[r²SCAN+rVV10] MgBeTe2 (I-42d), 600 K: a-axis lattice thermal conductivity = 6.9 W m⁻¹ K⁻¹, b-axis lattice thermal conductivity = 6.9 W m⁻¹ K⁻¹, phonon thermal conductivity parallel to c = 6.2 W m⁻¹ K⁻¹